DFT results

FeS (space group Cmme)
functional: r2SCAN+rVV10
field gradient Vzz (Fe): 4.33 ×10²¹ V/m²
field gradient's asymmetry (Fe): 0.82
field gradient Vzz (S): -1.69 ×10²¹ V/m²
field gradient's asymmetry (S): 0.71
quadrupole coupling size (S): 2.83 MHz
highest NQR line (S): 1.53 MHz

PH4Br (space group P4/nmm)
functional: r2SCAN+rVV10
field gradient Vzz (P): -0.192 ×10²¹ V/m²
field gradient's asymmetry (P): 0.00
field gradient Vzz (H): 1.57 ×10²¹ V/m²
field gradient's asymmetry (H): 0.01
quadrupole coupling size (H): 0.108 MHz
highest NQR line (H): 0.081 MHz

V₂WSi₂ (space group No. 127)
functional: r2SCAN meta-GGA
field gradient Vzz (Si): -2.20 ×10²¹ V/m²
field gradient's asymmetry (Si): 0.00

BaLu2CuO5 (space group Pnma)
functional: r2SCAN+U
field gradient Vzz (Ba): 11.2 ×10²¹ V/m²
field gradient's asymmetry (Ba): 0.18
quadrupole coupling size (Ba): 63.8 MHz
highest NQR line (Ba): 32.1 MHz
field gradient Vzz (Cu): -13.1 ×10²¹ V/m²
field gradient's asymmetry (Cu): 0.01

CsK2AlAs2 (space group Ibam)
functional: r2SCAN+rVV10
field gradient Vzz (Cs): -18.5 ×10²¹ V/m²
field gradient's asymmetry (Cs): 0.26
quadrupole coupling size (Cs): 1.54 MHz
highest NQR line (Cs): 0.327 MHz
field gradient Vzz (K): -3.38 ×10²¹ V/m²
field gradient's asymmetry (K): 0.50

CuScSn₂S₅ (space group No. 36)
functional: r2SCAN meta-GGA
field gradient Vzz (Cu): -2.81 ×10²¹ V/m²
field gradient's asymmetry (Cu): 0.79
quadrupole coupling size (Cu): 14.9 MHz
highest NQR line (Cu): 8.21 MHz
field gradient Vzz (Sc): 1.07 ×10²¹ V/m²
field gradient's asymmetry (Sc): 0.48

Li₂NiP₂ (space group No. 127)
functional: r2SCAN meta-GGA
field gradient Vzz (Li): -0.02 ×10²¹ V/m²
field gradient Vzz (Ni): -8.14 ×10²¹ V/m²
field gradient's asymmetry (Ni): 0.00
quadrupole coupling size (Ni): 31.9 MHz
highest NQR line (Ni): 16.0 MHz
field gradient Vzz (P): 6.98 ×10²¹ V/m²

NaNb3Cl8 (space group R-3m)
functional: r2SCAN meta-GGA
field gradient Vzz (Nb): 2.93 ×10²¹ V/m²
field gradient's asymmetry (Nb): 0.34
quadrupole coupling size (Nb): 22.7 MHz
highest NQR line (Nb): 3.74 MHz

Nb₄MnRh₅ (space group No. 123)
functional: r2SCAN meta-GGA
field gradient Vzz (Mn): -0.24 ×10²¹ V/m²
field gradient's asymmetry (Mn): 0.04
quadrupole coupling size (Mn): 1.94 MHz
highest NQR line (Mn): 0.583 MHz

CaMn₂O₂(PO₄)₂ (space group No. 70)
functional: r2SCAN+U
field gradient Vzz (Ca): 4.45 ×10²¹ V/m²
field gradient's asymmetry (Ca): 0.66
quadrupole coupling size (Ca): 4.39 MHz
highest NQR line (Ca): 0.897 MHz
field gradient Vzz (Mn): -19.8 ×10²¹ V/m²
field gradient's asymmetry (Mn): 0.11

C₁₂H₁₄N₂O₃S (space group No. 2)
functional: r2SCAN+rVV10
field gradient Vzz (S): 20.8 ×10²¹ V/m²
field gradient's asymmetry (S): 0.75
quadrupole coupling size (S): 34.9 MHz
highest NQR line (S): 19.0 MHz

Ti₂Nb₃Zn₃ (space group No. 47)
functional: r2SCAN meta-GGA
field gradient Vzz (Ti): 3.23 ×10²¹ V/m²
field gradient's asymmetry (Ti): 0.45
quadrupole coupling size (Ti): 19.3 MHz
highest NQR line (Ti): 4.04 MHz

KLiPuCl6 (space group P-31c)
functional: r2SCAN+U
field gradient Vzz (K): -0.59 ×10²¹ V/m²
field gradient's asymmetry (K): 0.19
quadrupole coupling size (K): 0.854 MHz
highest NQR line (K): 0.430 MHz
field gradient Vzz (Li): -0.015 ×10²¹ V/m²
field gradient's asymmetry (Li): 0.70

ordered Cd₀.₅Zn₀.₅Se₀.₅S₀.₅ (space group No. 156)
functional: r2SCAN meta-GGA
field gradient Vzz (Se): -0.40 ×10²¹ V/m²
field gradient's asymmetry (Se): 0.00
field gradient Vzz (S): 1.43 ×10²¹ V/m²
field gradient's asymmetry (S): 0.00
quadrupole coupling size (S): 2.40 MHz
highest NQR line (S): 1.20 MHz

EuCd(OH)₂Cl₂ (space group No. 156)
functional: r2SCAN meta-GGA
field gradient Vzz (Eu): 13.0 ×10²¹ V/m²
field gradient's asymmetry (Eu): 0.00
quadrupole coupling size (Eu): 283 MHz
highest NQR line (Eu): 84.9 MHz
field gradient Vzz (Cd): 10.0 ×10²¹ V/m²
field gradient's asymmetry (Cd): 0.00

Sr₂ScPt₄Al₃ (space group No. 115)
functional: r2SCAN meta-GGA
field gradient Vzz (Sr): 2.36 ×10²¹ V/m²
field gradient's asymmetry (Sr): 0.37
quadrupole coupling size (Sr): 17.4 MHz
highest NQR line (Sr): 2.86 MHz
field gradient Vzz (Sc): 2.92 ×10²¹ V/m²
field gradient's asymmetry (Sc): 0.00